Q: What does rSCAN give for Fe2Co3Sn in #164?
A: The net moment is 1.83 μB per atom.

Q: What does DFT (PBEsol) give for RuCo2Ni2 in #166 (under biaxial strain of -0.8% in the (0001) plane)?
A: The net moment is 0.83 μB per atom.

Q: What does r2SCAN meta-GGA give for CaIrRhO6 in #149 (lattice fixed to that of BaIrRhO6)?
A: The net moment is 0.23 μB per atom.

Q: What does DFT (PBEsol) give for gadolinium hexaboride (GdB6) in #221?
A: The net moment is 0.97 μB per atom.

Q: What does r2SCAN meta-GGA give for Cs3CuF6 in #2 (under 2 GPa)?
A: The net moment is 0.20 μB per atom.

Q: What does r²SCAN+D3(BJ) give for YMnSi in #129?
A: The net moment is 0.66 μB per atom.

Task: estimate the vdW-DF2 result for SrIr2O6 in #162.
Answer: net moment 0.16 μB per atom

Task: estimate the DFT (PBEsol) result for Fr2RhF5 in #123 (under biaxial strain of -3% in the (001) plane).
Answer: net moment 0.03 μB per atom